Relaxed structures from a DFT study of Rh on Ga's site in GaAs (F-43m)

They can include metastable forms and reference structures, such as a clean host or a free molecule. Learned potentials proposed many of the starting structures, and made any amorphous part.

A periodic cell (As128Ga127Rh, charge +1, net moment 1 μB), relaxed in HSE06:
256
Lattice="-11.3671 11.3671 11.3671 11.3671 -11.3671 11.3671 11.3671 11.3671 -11.3671" pbc="T T T"
Ga 11.362 8.551 -8.527
Ga 8.541 11.329 -8.54
As 7.101 7.105 -7.101
As 12.793 7.122 -7.113
As 9.95 9.946 -7.09
As 7.127 12.785 -7.126
Ga 5.679 5.679 -5.679
Ga 11.361 5.695 -5.689
Ga 8.518 8.519 -5.673
Ga 5.694 11.36 -5.693
As 7.098 4.259 -4.259
As 12.786 4.272 -4.269
As 4.256 7.095 -4.256
As 9.944 7.104 -4.258
As 7.101 9.944 -4.258
As 4.271 12.789 -4.271
Ga 17.033 2.852 -2.853
Ga 5.681 2.834 -2.835
Ga 11.365 2.846 -2.846
Ga 2.834 5.672 -2.834
Ga 8.52 5.679 -2.838
Ga 14.204 5.687 -2.842
Ga 5.676 8.52 -2.838
Ga 11.365 8.526 -2.836
Ga 2.846 11.368 -2.846
Ga 8.521 11.367 -2.837
Ga 5.683 14.211 -2.844
Ga 2.841 17.062 -2.841
As 7.111 1.42 -1.421
As 12.785 1.423 -1.423
As 4.241 4.234 -1.415
As 9.947 4.263 -1.421
As 15.623 4.264 -1.421
As 1.419 7.101 -1.419
As 7.093 7.094 -1.419
As 12.787 7.106 -1.419
As 4.26 9.946 -1.421
As 9.941 9.944 -1.418
As 1.423 12.791 -1.423
As 7.1 12.791 -1.42
As 4.259 15.637 -1.423
As 1.414 18.494 -1.414
As 1.343 1.347 -1.341
Ga 5.697 0.002 0.005
Ga 11.367 -0.001 0
Ga 17.037 0.002 -0.004
Ga 2.829 2.813 0.038
Ga 8.53 2.841 0.001
Ga 14.204 2.841 0
Ga 19.904 2.813 -0.037
Ga 0 5.683 0.001
Ga 5.672 5.669 0.007
Ga 11.367 5.684 0
Ga 17.062 5.669 -0.006
Ga 2.839 8.525 0
Ga 8.518 8.52 0.001
Ga 0 11.37 0
Ga 5.679 11.369 -0.001
Ga 2.839 14.214 -0.002
Ga 0 17.059 0
Rh -0.001 22.643 0.001
As -1.343 1.348 1.344
As 7.112 -1.421 1.423
As 12.785 -1.423 1.426
As 1.448 -1.325 1.448
As 4.284 1.421 1.437
As 9.949 1.423 1.424
As 15.623 1.42 1.421
As 18.492 4.234 1.416
As 1.424 4.265 1.425
As 7.111 4.264 1.421
As 12.787 4.263 1.421
As -1.42 7.101 1.42
As 4.26 7.103 1.419
As 9.946 7.106 1.419
As 1.417 9.946 1.418
As 7.1 9.947 1.418
As -1.424 12.791 1.424
As 4.258 12.791 1.417
As 1.418 15.636 1.419
As -1.415 18.494 1.415
Ga 5.693 -2.839 2.845
Ga 11.366 -2.847 2.849
Ga 17.04 -2.848 2.85
Ga 8.531 0.002 2.846
Ga 14.204 0 2.846
Ga 0.037 2.814 2.831
Ga 11.369 2.846 2.847
Ga 17.053 2.834 2.836
Ga -2.834 5.672 2.835
Ga 8.529 5.687 2.842
Ga 14.213 5.679 2.838
Ga -0.001 8.525 2.84
Ga 5.682 8.527 2.839
Ga 11.369 8.526 2.837
Ga -2.846 11.368 2.846
Ga 2.834 11.371 2.835
Ga 8.521 11.369 2.836
Ga -0.003 14.214 2.84
Ga 5.677 14.215 2.835
Ga -2.841 17.062 2.841
Ga 2.838 17.055 2.839
Ga 2.901 0.025 2.902
Ga 5.701 2.853 2.854
Ga 2.85 5.688 2.85
As -1.416 4.235 4.243
As 7.108 -4.263 4.264
As 12.786 -4.273 4.274
As 4.293 -1.43 4.294
As 9.949 -1.42 4.267
As 15.625 -1.423 4.266
As 1.436 1.421 4.285
As 7.114 1.424 4.27
As 12.787 1.424 4.267
As 4.268 4.265 4.268
As 9.948 4.272 4.269
As 15.635 4.259 4.26
As -4.257 7.095 4.257
As 1.419 7.103 4.261
As 7.103 7.104 4.259
As 12.79 7.104 4.258
As -1.421 9.946 4.261
As 4.251 9.945 4.251
As 9.944 9.946 4.255
As -4.272 12.789 4.272
As 1.417 12.791 4.259
As 7.097 12.791 4.253
As -1.423 15.637 4.26
As 4.259 15.635 4.26
Ga 5.679 -5.679 5.68
Ga 2.844 -2.839 5.694
Ga 8.528 -2.84 5.685
Ga 14.205 -2.847 5.691
Ga 0.004 0.002 5.698
Ga 5.704 0.009 5.704
Ga 11.368 0.002 5.688
Ga -2.835 2.834 5.682
Ga 8.533 2.848 5.69
Ga 14.211 2.844 5.684
Ga 2.854 2.853 5.702
Ga -5.68 5.68 5.68
Ga 0.007 5.67 5.673
Ga 5.687 5.688 5.688
Ga 11.373 5.694 5.689
Ga -2.838 8.52 5.677
Ga 2.839 8.527 5.683
Ga 8.523 8.528 5.673
Ga -5.694 11.36 5.694
Ga -0.001 11.369 5.68
Ga 5.663 11.376 5.663
Ga 11.362 11.369 5.67
Ga -2.845 14.211 5.684
Ga 2.834 14.215 5.677
As 4.264 -4.263 7.109
As 9.948 -4.264 7.107
As 1.423 -1.42 7.113
As 7.116 -1.422 7.116
As 12.788 -1.421 7.107
As -1.421 1.42 7.111
As 4.27 1.424 7.115
As 9.95 1.424 7.109
As -4.26 4.259 7.099
As 1.421 4.264 7.112
As 7.107 4.268 7.108
As 12.79 4.27 7.108
As -7.102 7.105 7.102
As -1.42 7.094 7.094
As 4.259 7.104 7.103
As 9.94 7.121 7.112
As -4.259 9.944 7.102
As 1.417 9.947 7.101
As 7.074 9.937 7.074
As 12.784 9.946 7.091
As -7.128 12.784 7.128
As -1.421 12.791 7.101
As 4.253 12.791 7.097
As 9.93 12.787 7.083
As 7.099 15.632 7.1
Ga 8.517 -5.679 8.518
Ga 5.684 -2.84 8.528
Ga 11.367 -2.842 8.528
Ga 2.845 0.002 8.532
Ga 8.532 0.004 8.533
Ga 0 2.842 8.531
Ga 5.69 2.848 8.533
Ga 11.37 2.847 8.528
Ga -2.839 5.68 8.521
Ga 2.842 5.688 8.53
Ga 8.528 5.688 8.528
Ga -5.674 8.519 8.518
Ga 0.001 8.521 8.519
Ga 5.673 8.528 8.523
Ga 11.372 8.55 8.527
Ga -8.542 11.328 8.542
Ga -2.837 11.367 8.522
Ga 2.835 11.369 8.522
Ga 8.465 11.391 8.466
As 9.942 -7.102 9.943
As 7.106 -4.264 9.948
As 9.949 -1.421 9.95
As 1.424 1.423 9.95
As -1.421 4.264 9.948
As 4.269 4.272 9.949
As 9.948 4.269 9.949
As -4.259 7.104 9.944
As 1.419 7.106 9.947
As 7.112 7.121 9.941
As -1.419 9.944 9.942
As 4.254 9.947 9.945
As 9.918 10.04 9.919
As 7.083 12.787 9.931
As 4.266 -1.42 9.95
As 7.109 1.424 9.951
As -7.091 9.946 9.95
Ga 2.849 -2.847 11.366
Ga 8.527 -2.842 11.368
Ga 0 -0.001 11.367
Ga 5.687 0.002 11.369
Ga -2.847 2.846 11.366
Ga 2.846 2.846 11.369
Ga 8.527 2.847 11.37
Ga -5.69 5.694 11.361
Ga 0 5.684 11.367
Ga 5.689 5.694 11.374
Ga -2.837 8.526 11.365
Ga 2.837 8.526 11.37
Ga -8.528 8.55 11.362
Ga 8.527 8.55 11.372
As 4.273 -4.273 12.787
As 1.426 -1.423 12.786
As 7.106 -1.421 12.789
As -1.424 1.423 12.785
As 4.267 1.424 12.788
As -4.27 4.272 12.786
As 1.421 4.264 12.787
As 7.107 4.27 12.791
As -7.113 7.121 12.794
As -1.419 7.106 12.788
As 4.258 7.104 12.791
As 7.09 9.946 12.785
Ga 5.69 -2.847 14.205
Ga 2.845 0 14.204
Ga -0.001 2.842 14.204
Ga 5.683 2.844 14.212
Ga -2.842 5.688 14.205
Ga 2.838 5.679 14.214
As 4.265 -1.423 15.626
As 1.421 1.42 15.624
As -1.421 4.264 15.624
As 4.259 4.259 15.636
Ga 2.849 -2.848 17.041
Ga -2.854 2.852 17.033
Ga 2.835 2.834 17.053
Ga -0.007 5.669 17.063
As 1.415 4.234 18.494
Ga -0.038 2.813 19.906

A periodic cell (As128Ga127Rh), relaxed in r2SCAN:
256
Lattice="-11.3357 11.3357 11.3357 11.3357 -11.3357 11.3357 11.3357 11.3357 -11.3357" pbc="T T T"
As 12.626 10.037 -10.036
Ga 11.31 8.54 -8.539
Ga 8.56 11.372 -8.512
As 7.092 7.084 -7.083
As 12.743 7.113 -7.113
As 9.92 9.927 -7.074
As 7.104 12.762 -7.088
Ga 5.667 5.667 -5.667
Ga 11.331 5.682 -5.681
Ga 8.504 8.501 -5.663
Ga 14.161 8.508 -5.674
Ga 5.683 11.335 -5.674
As 12.755 4.26 -4.259
As 4.26 12.75 -4.256
As 7.069 4.244 -4.243
As 4.247 7.078 -4.248
As 9.916 7.081 -4.247
As 7.086 9.916 -4.247
As 12.75 9.918 -4.246
Ga 5.641 2.826 -2.826
Ga 11.338 2.838 -2.837
Ga 17.043 2.819 -2.819
Ga 8.494 5.66 -2.831
Ga 14.179 5.662 -2.834
Ga 5.664 8.497 -2.832
Ga 11.337 8.496 -2.83
Ga 2.838 11.335 -2.839
Ga 8.503 11.334 -2.83
Ga 5.669 14.167 -2.829
Ga 2.841 16.985 -2.842
As 7.069 1.415 -1.415
As 12.759 1.419 -1.419
As 18.483 1.402 -1.402
As 4.206 4.221 -1.404
As 9.916 4.247 -1.417
As 15.607 4.242 -1.419
As 7.071 7.071 -1.415
As 12.758 7.077 -1.417
As 4.251 9.92 -1.418
As 9.917 9.912 -1.415
As 1.417 12.75 -1.42
As 7.087 12.752 -1.414
As 4.25 15.579 -1.414
Ga 5.644 0 0
Ga 11.34 0 0
Ga 17.038 0 0
Rh 22.432 0 0.001
Ga 2.761 2.795 0.022
Ga 8.494 2.829 -0.004
Ga 14.184 2.829 -0.003
Ga 5.643 5.649 0.001
Ga 0.003 5.676 0.01
Ga 11.338 5.66 -0.002
Ga 2.831 8.506 -0.002
Ga 8.495 8.492 -0.001
Ga -0.003 11.336 0
Ga 5.668 11.336 0
Ga 2.831 14.166 0.002
Ga 5.643 17.022 0
Ga 2.762 19.876 -0.021
As 7.069 -1.415 1.415
As 12.759 -1.419 1.419
As 18.482 -1.402 1.403
As 4.232 1.421 1.421
As 9.914 1.407 1.407
As 15.605 1.413 1.413
As 7.075 4.245 1.412
As 12.76 4.242 1.41
As 1.414 4.275 1.445
As -1.418 7.094 1.422
As 4.25 7.093 1.415
As 9.918 7.078 1.412
As 1.417 9.922 1.42
As 7.087 9.92 1.414
As 12.753 9.916 1.414
As -1.419 12.751 1.424
As 4.251 12.752 1.418
As 1.414 15.582 1.418
As 4.206 18.45 1.405
As -1.271 1.518 1.518
Ga 5.641 -2.826 2.827
Ga 11.338 -2.837 2.838
Ga 17.043 -2.819 2.82
Ga 2.762 0.022 2.796
Ga 8.494 -0.004 2.829
Ga 14.184 -0.003 2.829
Ga 5.657 2.834 2.834
Ga 11.34 2.813 2.813
Ga 17.014 2.835 2.835
Ga -2.836 5.687 2.846
Ga 2.841 5.687 2.843
Ga 8.497 5.66 2.824
Ga 14.176 5.661 2.825
Ga 0 8.508 2.841
Ga 5.669 8.505 2.829
Ga 11.335 8.496 2.828
Ga -2.84 11.337 2.844
Ga 2.838 11.337 2.84
Ga 8.504 11.338 2.83
Ga 0.002 14.167 2.84
Ga 5.664 14.174 2.833
Ga -2.832 17 2.835
Ga 2.825 17.011 2.829
Ga 0.005 2.955 2.955
As 7.069 -4.243 4.244
As 4.206 -1.404 4.222
As 9.916 -1.417 4.247
As 15.606 -1.419 4.242
As 7.075 1.412 4.245
As 12.76 1.41 4.242
As 9.913 4.217 4.217
As 15.591 4.249 4.249
As 7.079 7.079 4.238
As 12.755 7.073 4.237
As 9.918 9.915 4.243
As 7.086 12.756 4.248
As 4.247 15.593 4.249
As 12.755 -4.259 4.26
As 1.414 1.445 4.275
As -1.436 4.332 4.332
As 4.248 4.255 4.255
As -4.257 7.098 4.258
As 1.419 7.099 4.263
As -1.418 9.924 4.259
As 4.261 9.922 4.257
As -4.265 12.751 4.265
As 1.423 12.753 4.259
As -1.42 15.583 4.255
Ga 5.643 0.001 5.65
Ga 11.341 5.617 5.617
Ga 8.499 8.49 5.65
Ga 5.667 -5.667 5.668
Ga 11.331 -5.681 5.682
Ga 8.494 -2.832 5.661
Ga 14.179 -2.835 5.662
Ga 0.003 0.009 5.676
Ga 11.338 -0.002 5.66
Ga -2.836 2.846 5.687
Ga 2.841 2.843 5.687
Ga 8.498 2.824 5.66
Ga 14.176 2.825 5.661
Ga -5.668 5.668 5.668
Ga 0.005 5.719 5.719
Ga 5.668 5.668 5.668
Ga -2.838 8.512 5.677
Ga 2.84 8.511 5.675
Ga 0.003 11.338 5.676
Ga 5.683 11.337 5.674
Ga 11.339 11.327 5.66
Ga -2.842 14.168 5.676
Ga 2.844 14.171 5.674
As 9.9 7.005 7.005
As 7.092 -7.083 7.084
As 12.743 -7.113 7.114
As 4.247 -4.248 7.079
As 9.916 -4.247 7.081
As 7.071 -1.415 7.072
As 12.758 -1.417 7.077
As -1.418 1.421 7.094
As 4.25 1.415 7.093
As 9.918 1.412 7.078
As 7.079 4.238 7.079
As 12.755 4.237 7.073
As -4.257 4.257 7.098
As 1.419 4.263 7.099
As -1.423 7.119 7.119
As 4.256 7.087 7.087
As 15.584 7.081 7.081
As -4.261 9.924 7.092
As 1.424 9.926 7.094
As 7.104 9.91 7.089
As 12.75 9.892 7.061
As 9.92 12.745 7.075
As -1.419 12.753 7.09
As 4.271 12.755 7.094
Ga 11.341 8.381 8.381
Ga 11.31 -8.539 8.54
Ga 8.504 -5.664 8.501
Ga 14.161 -5.675 8.508
Ga 5.665 -2.832 8.498
Ga 11.337 -2.83 8.496
Ga 2.831 -0.002 8.506
Ga 8.495 -0.001 8.492
Ga 0 2.841 8.508
Ga 5.669 2.829 8.505
Ga 11.335 2.828 8.496
Ga 8.5 5.65 8.49
Ga -2.838 5.677 8.513
Ga 2.841 5.675 8.511
Ga -5.679 8.502 8.502
Ga 0.005 8.523 8.523
Ga 5.678 8.501 8.501
Ga -2.842 11.34 8.507
Ga 2.848 11.339 8.507
Ga 8.56 11.299 8.513
As 10.065 9.818 9.818
As 9.92 -7.075 9.927
As 7.086 -4.247 9.916
As 12.749 -4.246 9.918
As 4.251 -1.418 9.92
As 9.917 -1.415 9.912
As 1.417 1.42 9.922
As 7.087 1.414 9.92
As 9.918 4.242 9.915
As -1.418 4.259 9.924
As 4.261 4.257 9.922
As -4.261 7.091 9.925
As 1.424 7.094 9.926
As 7.105 7.089 9.91
As 12.75 7.061 9.892
As -7.103 9.915 9.916
As -1.422 9.929 9.929
As 4.27 9.923 9.923
As 12.625 -10.037 10.038
Ga 5.683 -5.674 11.336
Ga 2.838 -2.839 11.335
Ga 8.503 -2.83 11.334
Ga -0.003 0 11.336
Ga 5.668 0 11.336
Ga -2.84 2.844 11.337
Ga 2.838 2.84 11.337
Ga 8.504 2.83 11.338
Ga 0.003 5.676 11.338
Ga 5.683 5.674 11.337
Ga 11.339 5.66 11.327
Ga -2.842 8.507 11.34
Ga 2.848 8.507 11.339
Ga 8.56 8.513 11.3
Ga 8.56 -8.513 11.373
As 4.26 -4.256 12.75
As 9.92 7.075 12.745
As 7.105 -7.088 12.762
As 7.087 -1.414 12.752
As -1.419 1.424 12.751
As 4.251 1.418 12.752
As 7.086 4.248 12.756
As -4.265 4.265 12.751
As 1.423 4.259 12.753
As -1.419 7.09 12.754
As 4.271 7.094 12.756
Ga 5.669 -2.829 14.167
Ga 2.831 0.002 14.166
Ga 0.002 2.84 14.167
Ga 5.664 2.833 14.175
Ga -2.842 5.676 14.168
Ga 2.844 5.674 14.171
As 4.25 -1.414 15.579
As 1.414 1.418 15.582
As 4.247 4.249 15.594
As -1.42 4.255 15.583
Ga 2.841 -2.842 16.985
Ga 5.643 0 17.022
Ga -2.832 2.835 17
Ga 2.825 2.828 17.011
As 4.206 1.405 18.451
Ga 2.762 -0.021 19.876

A periodic cell (As128Ga127Rh), relaxed in HSE06:
256
Lattice="-11.3671 11.3671 11.3671 11.3671 -11.3671 11.3671 11.3671 11.3671 -11.3671" pbc="T T T"
As 12.65 10.078 -10.077
Ga 11.338 8.569 -8.569
Ga 8.588 11.407 -8.538
As 7.111 7.103 -7.103
As 12.775 7.138 -7.138
As 9.947 9.956 -7.094
As 7.125 12.797 -7.109
Ga 5.682 5.682 -5.682
Ga 11.363 5.7 -5.7
Ga 8.527 8.525 -5.68
Ga 14.198 8.532 -5.693
Ga 5.7 11.366 -5.691
As 7.087 4.254 -4.254
As 12.79 4.273 -4.273
As 4.257 7.096 -4.259
As 9.943 7.1 -4.259
As 7.106 9.943 -4.259
As 12.785 9.946 -4.258
As 4.273 12.784 -4.268
Ga 2.851 17.029 -2.851
Ga 5.654 2.833 -2.833
Ga 11.37 2.846 -2.846
Ga 17.092 2.826 -2.826
Ga 8.517 5.676 -2.84
Ga 14.219 5.678 -2.844
Ga 5.68 8.52 -2.84
Ga 11.368 8.519 -2.838
Ga 2.846 11.366 -2.847
Ga 8.527 11.364 -2.837
Ga 5.685 14.205 -2.837
As 7.089 1.419 -1.419
As 12.795 1.423 -1.423
As 18.537 1.405 -1.405
As 4.212 4.228 -1.405
As 9.944 4.258 -1.422
As 15.65 4.253 -1.424
As 7.088 7.088 -1.419
As 12.794 7.096 -1.421
As 4.263 9.947 -1.422
As 9.944 9.938 -1.418
As 7.107 12.787 -1.418
As 4.263 15.621 -1.418
Ga 5.661 0 0
Ga 11.372 0 0
Ga 17.087 0 0
Rh 22.466 0 0
Ga 2.765 2.798 0.027
Ga 8.518 2.836 -0.004
Ga 14.224 2.836 -0.004
Ga 0.002 5.693 0.009
Ga 5.656 5.662 0
Ga 11.37 5.675 -0.003
Ga 2.838 8.53 -0.002
Ga 8.517 8.514 -0.001
Ga 5.684 11.367 0
Ga 11.364 11.367 0
Ga 2.838 14.204 0.002
Ga 5.656 17.072 0
Ga 2.764 19.936 -0.027
As 7.089 -1.419 1.419
As 12.795 -1.423 1.424
As 18.537 -1.405 1.405
As 4.246 1.425 1.425
As 9.941 1.411 1.411
As 15.65 1.416 1.416
As 1.419 4.29 1.45
As 7.094 4.256 1.415
As 12.796 4.253 1.413
As -1.422 7.114 1.425
As 4.263 7.113 1.419
As 9.946 7.096 1.415
As 1.421 9.95 1.424
As 7.107 9.947 1.418
As 12.788 9.943 1.418
As -1.423 12.786 1.429
As 4.263 12.787 1.422
As 1.418 15.625 1.422
As 4.211 18.507 1.406
As -1.263 1.53 1.53
Ga 5.654 -2.833 2.833
Ga 11.37 -2.846 2.846
Ga 17.092 -2.826 2.827
Ga 2.764 0.027 2.798
Ga 8.518 -0.004 2.837
Ga 14.224 -0.004 2.837
Ga 5.674 2.843 2.843
Ga 11.372 2.821 2.821
Ga 17.061 2.843 2.843
Ga 8.521 5.675 2.831
Ga 14.216 5.676 2.832
Ga 0 8.532 2.849
Ga 5.685 8.529 2.837
Ga 11.367 8.519 2.835
Ga 2.846 11.368 2.848
Ga 8.527 11.37 2.838
Ga 0.001 14.206 2.848
Ga 5.68 14.214 2.841
Ga -2.84 17.047 2.843
Ga 2.831 17.06 2.835
Ga -2.844 5.703 2.853
Ga 2.851 5.705 2.851
Ga -2.85 11.369 2.853
Ga 0.014 2.971 2.972
As 4.212 -1.406 4.228
As 9.94 4.228 4.228
As 12.791 7.092 4.248
As 7.087 -4.254 4.254
As 12.79 -4.273 4.273
As 9.944 -1.422 4.258
As 15.65 -1.424 4.254
As 1.419 1.449 4.291
As 7.094 1.415 4.256
As 12.796 1.413 4.253
As -1.441 4.344 4.345
As 4.261 4.267 4.268
As 15.635 4.26 4.26
As -4.268 7.117 4.269
As 1.423 7.119 4.275
As 7.099 7.098 4.25
As 4.273 9.95 4.269
As 9.946 9.942 4.253
As -1.421 9.952 4.271
As -4.279 12.786 4.279
As 1.427 12.789 4.271
As 7.106 12.791 4.259
As -1.424 15.626 4.267
As 4.257 15.638 4.259
Ga 11.373 5.632 5.632
Ga 5.682 -5.682 5.683
Ga 11.363 -5.7 5.7
Ga 8.517 -2.84 5.676
Ga 14.219 -2.844 5.678
Ga 0.002 0.009 5.693
Ga 5.656 0 5.662
Ga 11.37 -0.003 5.676
Ga 8.521 2.831 5.675
Ga 14.216 2.832 5.677
Ga -2.844 2.853 5.703
Ga 2.851 2.851 5.705
Ga -5.683 5.683 5.684
Ga 0.006 5.735 5.735
Ga 5.685 5.684 5.684
Ga -2.846 8.536 5.692
Ga 2.849 8.535 5.691
Ga 8.523 8.514 5.665
Ga 0.003 11.37 5.692
Ga 5.7 11.368 5.691
Ga 11.369 11.358 5.674
Ga -2.85 14.207 5.692
Ga 2.852 14.211 5.69
As 9.926 7.023 7.023
As 7.111 -7.103 7.103
As 12.775 -7.138 7.138
As 4.257 -4.259 7.096
As 9.943 -4.259 7.101
As 7.088 -1.419 7.089
As 12.794 -1.422 7.096
As -1.422 1.425 7.114
As 4.263 1.418 7.114
As 9.946 1.415 7.097
As 7.099 4.25 7.098
As 12.791 4.248 7.092
As -4.268 4.269 7.117
As 1.423 4.275 7.12
As -1.427 7.139 7.139
As 4.268 7.107 7.107
As 15.628 7.1 7.1
As 7.125 9.937 7.109
As 12.786 9.918 7.077
As -4.273 9.952 7.111
As 1.429 9.954 7.114
As -1.423 12.789 7.109
As 4.283 12.791 7.114
As 9.947 12.779 7.094
Ga 11.381 8.396 8.396
Ga 8.527 -5.68 8.525
Ga 14.198 -5.693 8.532
Ga 5.68 -2.841 8.52
Ga 11.368 -2.839 8.519
Ga 2.839 -0.002 8.53
Ga 8.517 -0.002 8.514
Ga 0 2.848 8.533
Ga 5.685 2.837 8.529
Ga 11.367 2.835 8.519
Ga -2.846 5.692 8.537
Ga 2.849 5.691 8.535
Ga 8.523 5.665 8.515
Ga -5.694 8.524 8.525
Ga 0.005 8.546 8.547
Ga 5.694 8.524 8.524
Ga 8.588 11.327 8.538
Ga -2.849 11.371 8.531
Ga 2.857 11.371 8.531
Ga 11.338 -8.569 8.569
As 10.104 9.837 9.837
As 7.106 -4.259 9.943
As 12.785 -4.258 9.946
As 4.263 -1.422 9.947
As 9.944 -1.419 9.938
As 1.421 1.424 9.95
As 7.107 1.418 9.947
As 12.788 1.417 9.943
As 4.273 4.268 9.95
As 9.945 4.253 9.942
As 7.125 7.109 9.938
As 12.786 7.077 9.918
As -7.121 9.942 9.943
As 9.947 -7.094 9.956
As -1.421 4.271 9.953
As -4.273 7.111 9.952
As 1.429 7.114 9.954
As -1.426 9.956 9.957
As 4.283 9.951 9.951
As 12.65 -10.077 10.078
Ga 8.588 8.538 11.328
Ga 8.588 -8.538 11.407
Ga 5.7 -5.691 11.367
Ga 2.846 -2.847 11.366
Ga 8.527 -2.837 11.364
Ga 5.684 0 11.367
Ga 11.364 0 11.367
Ga 2.846 2.847 11.368
Ga 8.527 2.837 11.37
Ga -2.85 2.853 11.369
Ga 0.003 5.692 11.37
Ga 5.7 5.691 11.368
Ga 11.369 5.674 11.358
Ga -2.849 8.531 11.372
Ga 2.857 8.531 11.371
As 7.125 -7.109 12.797
As 4.273 -4.268 12.785
As 7.107 -1.418 12.787
As -1.423 1.429 12.786
As 4.263 1.422 12.787
As -4.279 4.279 12.786
As 1.427 4.271 12.789
As 7.106 4.259 12.792
As -1.423 7.109 12.789
As 4.283 7.114 12.792
As 9.947 7.094 12.779
Ga 5.685 -2.837 14.206
Ga 2.838 0.002 14.205
Ga 0.001 2.848 14.206
Ga 5.68 2.841 14.215
Ga -2.85 5.692 14.208
Ga 2.852 5.689 14.211
As 4.263 -1.418 15.621
As 1.418 1.421 15.625
As -1.424 4.267 15.627
As 4.257 4.259 15.638
Ga 2.851 -2.851 17.03
Ga -2.84 2.843 17.047
Ga 5.656 0 17.072
Ga 2.831 2.835 17.06
As 4.212 1.406 18.507
Ga 2.765 -0.027 19.936
